Simulation summary

SrMgIn2 (No. 225)
functional: TPSS
formation enthalpy: -0.29 eV/atom

TiNbRu2 (P4/mmm)
functional: r2SCAN
V/N: 15.1 Å³ per atom

BaPtO3 (barium platinate) (No. 186)
functional: PBEsol
highest Γ-point phonon frequency of the simulation cell: 618.9 cm-1

Ba4AsTe2I (No. 139)
functional: PBE0+SOC
theoretical minimum direct energy gap: 2.025 eV

Sc3In3Al2N8 (No. 10), -3% uniaxial strain along [010], other dimensions held
functional: PBEsol
static dielectric constant ε0: 44.2

MgPb3Sn2Se6 (P3m1), +1.8% shear strain between [11-20] and [1-100]
functional: r2SCAN
E(ε) − E(0): 0.738 meV/atom
shear component of the stress tensor: 0.482 GPa

delta-AuSn (P63/mmc), -0.5% uniaxial strain along [11-20]
functional: HSE06
remark: doubtful: differences from other cells or methods may come from unequal k-meshes, smearings or other settings; without LO-TO splitting
highest optical phonon frequency at Γ: 157 cm-1

SnGe (Imm2)
functional: PBEsol
remark: without LO-TO splitting
highest optical phonon frequency at Γ: 245 cm-1

Li3RhO4 (No. 65), +1% biaxial strain in the (010) plane
functional: r2SCAN
V/N: 8.9 Å³ per atom

L12-ordered Fe3Pt, -2.4% biaxial strain in the (110) plane
functional: r2SCAN
lowest zone-center optical phonon frequency (negative if imaginary): 120.3 cm-1

Y4Co2Pt2BC (No. 139)
functional: LDA
remark: doubtful: it includes the strain energy of another functional's geometry
enthalpy of mixing ΔH_mix from the P4/mmm end members Y2CoPtC and Y2CoPtB: 4.909 meV/atom

InPO4 (indium phosphate) (No. 65)
functional: r2SCAN
directional harmonic mean hole mass ⟨1/mh*⟩⁻¹: 1.537 m0

LiCaSb (No. 129)
functional: PBEsol
C13: 25.54 GPa
C33: 50.99 GPa
C44: 30.95 GPa
νH: 0.207
longitudinal sound speed in the polycrystalline material: 4.463 km/s
shear sound speed (polycrystalline): 2.713 km/s

AgCuF6 (No. 149)
functional: PET-OMat-S (machine-learned potential)
lowest zone-center optical phonon frequency (negative if imaginary): 127.0 cm-1

Ta3Pd2 (I4/mmm)
functional: PET-MAD-S 1.6 (machine-learned potential)
C44: 94.21 GPa
νH: 0.376

SrSnTe2 (R-3m)
functional: LDA
remark: doubtful: it includes the strain energy of another functional's geometry
formation enthalpy: -0.94 eV/atom

CaCo2SiSb (I4mm), +2.4% biaxial strain in the (001) plane
functional: r2SCAN
remark: without LO-TO splitting
highest optical phonon frequency at Γ: 365 cm-1

SrNiO3 (strontium nickelate) (No. 186)
functional: PBEsol
C13: 25.55 GPa
C33: 214.4 GPa
C44: 3.71 GPa
νH: 0.361

Sc2SnSeS3 (Cm)
functional: PBEsol
V/N: 23.7 Å³ per atom

Na2AgNbO4 (No. 121)
functional: r2SCAN
static dielectric constant ε0: 6.0

InAl6N7 (No. 160), -0.5% uniaxial strain along [0001]
functional: r²SCAN+D3(BJ)
theoretical minimum direct energy gap: 1.843 eV

Sc3GaN4 (No. 47), +2.4% biaxial strain in the (010) plane, other dimensions held
functional: PBEsol0
theoretical minimum direct energy gap: 2.201 eV

SiC2N4 (No. 224), at 4 GPa
functional: HSE06
V/N: 20.2 Å³ per atom

IrBr3 (iridium(III) bromide) (No. 12)
functional: r²SCAN+rVV10
remark: without LO-TO splitting
highest optical phonon frequency at Γ: 225 cm-1

Sc2TeS (No. 194), -2.4% biaxial strain in the (0001) plane
functional: SCAN
V/N: 20.4 Å³ per atom

Sn2PbGeSe8 (No. 10)
functional: SCAN+rVV10
average DOS within approximately ±0.4 eV of the Fermi level: 0.500 states/eV per atom

YZnSbS (No. 166)
functional: HLE17
effective mass of electrons: 0.11 m0

Ni2In (No. 227), on the lattice of Cu2In
functional: PBEsol
average DOS within approximately ±0.2 eV of the Fermi level: 1.439 states/eV per atom
maximum local spin moment: 0.000 Bohr magnetons

Ba2AlNbO6 (barium aluminum niobate) (No. 225), +2.4% uniaxial strain along [111], other dimensions held
functional: r2SCAN
lowest zone-center optical phonon frequency (negative if imaginary): 127.6 cm-1
one-third of the trace of the high-frequency dielectric tensor: 4.525
direction-averaged n(0): 2.127
Δn (ne − no): 0.009

half-Heusler HfPtGe, +2.4% uniaxial strain along [001]
functional: rSCAN
V/N: 19.3 Å³ per atom

SnPt2Se6 (No. 164), +0.5% biaxial strain in the (0001) plane
functional: OFR2
average DOS within approximately ±0.2 eV of the Fermi level: 0.110 states/eV per atom

La2CuLiSi2 (No. 38)
functional: BEEF-vdW
V/N: 22.3 Å³ per atom